Simulation summary

Compound & Space group & System & Functional & Remark & Result \\
\hline
Ge5Si3C2 & R3m & -1.5% biaxial strain in the (0001) plane & DFT-PBEsol & doubtful & energy relative to the unstrained cell 3.774 meV/atom \\
tetragonal NiPb$_3$P$_4$ & I-42m, #121 & biaxial ε$_∥$ = -2%, (100) plane & MACE-MPA-0 (machine-learned potential) & - & energy relative to the unstrained cell 1.514 meV/atom; mean in-plane stress, positive in tension -0.504 GPa \\
rhombohedral Ge$_2$BiSbTe$_5$ & R3m, #160 & strained +4.5% in shear between [11-20] and [0001] & rev-vdW-DF2 & - & energy relative to the unstrained cell 2.332 meV/atom; shear stress 0.456 GPa \\
trigonal RuZrMo$_4$N$_6$ & P3m1, #156 & [1-100] axis strained uniaxially by +2% & SevenNet-0 (machine-learned potential) & - & energy relative to the unstrained cell 1.935 meV/atom; uniaxial stress, positive in tension 4.118 GPa \\
orthorhombic ZrTaNb$_2$N$_4$ & Pmm2, #25 & biaxial ε$_∥$ = +1.2%, (001) plane & SevenNet-l3i5 (machine-learned potential) & - & energy relative to the unstrained cell 4.951 meV/atom; mean in-plane stress, positive in tension 5.869 GPa \\
rhombohedral ZrTiNb$_2$N$_4$ & R3m, #160 & biaxial ε$_∥$ = -2%, (0001) plane & DFT-PBEsol & doubtful & energy relative to the unstrained cell 13.15 meV/atom \\
orthorhombic Ga$_3$Al$_3$P$_4$As$_2$ & Pmm2, #25 & [010] axis strained uniaxially by +2% & SevenNet-l3i5 (machine-learned potential) & - & energy relative to the unstrained cell 2.619 meV/atom; uniaxial stress, positive in tension 1.932 GPa \\
rhombohedral Si$_3$C & R3m, #160 & [0001] axis strained uniaxially by -2% & DFT-PBE & doubtful & energy relative to the unstrained cell 4.604 meV/atom \\
trigonal Sn$_3$S$_4$Se$_2$ & P3m1, #156 & biaxial ε$_∥$ = +2.4%, (0001) plane & MACE-MPA-0+D3(BJ) (machine-learned potential) & - & energy relative to the unstrained cell 11.87 meV/atom; mean in-plane stress, positive in tension 3.172 GPa \\
orthorhombic Nb$_2$AsP & Imm2, #44 & biaxial ε$_∥$ = +1%, (100) plane & MACE-MPA-0 (machine-learned potential) & - & energy relative to the unstrained cell 3.386 meV/atom; mean in-plane stress, positive in tension 3.208 GPa \\
TiMo2N3 & P-3m1 & +2.25% shear strain between [0001] and [11-20] & PET-OMat-S (machine-learned potential) & - & energy relative to the unstrained cell 3.717 meV/atom; shear stress 5.264 GPa \\
beta-tantalum & P4$_2$/mnm, #136 & [001] axis strained uniaxially by -2% & spline MEAM (force field) & - & energy relative to the unstrained cell 4.835 meV/atom; uniaxial stress, positive in tension -4.267 GPa \\
SnGeSi6 & Amm2 & +1.6% uniaxial strain along [010] & GFN1-xTB (tight binding) & - & energy relative to the unstrained cell 1.925 meV/atom; uniaxial stress, positive in tension 1.658 GPa \\
trigonal GaAl$_2$As$_3$ & P3m1, #156 & biaxial ε$_∥$ = -1.2%, (0001) plane & DFT-r2SCAN & - & energy relative to the unstrained cell 3.683 meV/atom; mean in-plane stress, positive in tension -2.168 GPa \\
rhombohedral SiSn & R3m, #160 & biaxial ε$_∥$ = -1%, (0001) plane & DFT-PBE & doubtful & energy relative to the unstrained cell 2.091 meV/atom \\
GeSi5N8 & Pm & -2.25% uniaxial strain along [001], other dimensions held & PET-MAD-S 1.6 (machine-learned potential) & - & energy relative to the unstrained cell 6.644 meV/atom; uniaxial stress, positive in tension -8.919 GPa \\
orthorhombic CaPtGa & Pnma, #62 & [100] axis strained uniaxially by -2% & PET-OMat-S (machine-learned potential) & - & energy relative to the unstrained cell 1.785 meV/atom; uniaxial stress, positive in tension -1.319 GPa \\
monoclinic YSc$_6$N$_7$ & C2/m, #12 & biaxial ε$_∥$ = +1%, (010) plane & DFT-PBEsol & - & energy relative to the unstrained cell 3.160 meV/atom; mean in-plane stress, positive in tension 4.492 GPa \\
tetragonal PtNi$_3$Al$_4$ & P4/mmm, #123 & biaxial ε$_∥$ = +1.6%, (001) plane & MACE-MPA-0 (machine-learned potential) & - & energy relative to the unstrained cell 1.874 meV/atom; mean in-plane stress, positive in tension 1.474 GPa \\
GeSi2O6 & C2 & +1.6% uniaxial strain along [100] & DFT-PBEsol & - & energy relative to the unstrained cell 0.560 meV/atom; uniaxial stress, positive in tension 0.938 GPa \\
rock-salt titanium nitride & Fm-3m, #225 & uniaxial strain ∥ [001]: +3%, transverse dimensions constant & PET-OMAD-S (machine-learned potential) & - & energy relative to the unstrained cell 13.87 meV/atom; uniaxial stress, positive in tension 14.91 GPa \\
W2MoSi6 & C222 & +3% biaxial strain in the (001) plane, other dimensions held & CHGNet 0.3.0 (machine-learned potential) & - & energy relative to the unstrained cell 24.57 meV/atom; mean in-plane stress, positive in tension 8.813 GPa \\
C15 YIr2 & Fd-3m & -1% biaxial strain in the (001) plane & PET-MAD-S 1.6 (machine-learned potential) & - & energy relative to the unstrained cell 2.590 meV/atom; mean in-plane stress, positive in tension -2.325 GPa \\
trigonal Ga$_3$AlIn$_2$N$_6$ & P31m, #157 & uniaxial strain ∥ [1-100]: +3%, transverse dimensions constant & GFN1-xTB (tight binding) & - & energy relative to the unstrained cell 5.773 meV/atom; uniaxial stress, positive in tension 4.244 GPa \\
SnSi9 & R3m & +0.75% shear strain between [11-20] and [0001] & PET-MAD-S 1.6 (machine-learned potential) & - & energy relative to the unstrained cell 0.204 meV/atom; shear stress 0.345 GPa \\
Hf2ZrTiO8 & I-42m & -2% uniaxial strain along [110] & PET-OMAD-S (machine-learned potential) & - & energy relative to the unstrained cell -0.089 meV/atom; uniaxial stress, positive in tension -0.326 GPa \\
monoclinic Ba$_3$Ti$_3$O$_8$ & C2/m, #12 & [100] axis strained uniaxially by -1% & PET-OMat-S (machine-learned potential) & - & energy relative to the unstrained cell 0.826 meV/atom; uniaxial stress, positive in tension -1.849 GPa \\
orthorhombic Hf$_2$ZrNbO$_8$ & Pmm2, #25 & biaxial ε$_∥$ = +2.4%, (010) plane & DFT-PBE & - & energy relative to the unstrained cell 9.212 meV/atom; mean in-plane stress, positive in tension 5.101 GPa \\
orthorhombic Ca$_2$ZnO$_3$ & Immm, #71 & (001) biaxial strain, ε$_∥$ = +3.6%, ε$_⊥$ = 0 & PET-OMat-S (machine-learned potential) & - & energy relative to the unstrained cell 26.68 meV/atom; mean in-plane stress, positive in tension 8.553 GPa \\
TaVO5 & P21/m & +6.75% shear strain between [100] and [010] & DFT-PBEsol & - & energy relative to the unstrained cell 9.299 meV/atom; shear stress 3.520 GPa \\
orthorhombic Ba$_2$OI$_2$ & Cmmm, #65 & [010] axis strained uniaxially by -1% & DFT-PBE & - & energy relative to the unstrained cell 0.291 meV/atom; uniaxial stress, positive in tension -0.228 GPa \\
tetragonal Zr$_2$GeSiO$_8$ & I-4, #82 & biaxial ε$_∥$ = -1.5%, (110) plane & PET-OMat-S (machine-learned potential) & - & energy relative to the unstrained cell 5.014 meV/atom; mean in-plane stress, positive in tension -5.220 GPa \\